Computed values

At the HSE06 level, Pt9Cr2Ti [P4/mmm, tetragonal] shows a calculated band gap of 0.0 eV.
At the B3LYP level, InAl3As3Sb [Amm2] shows a calculated band gap of 1.8 eV.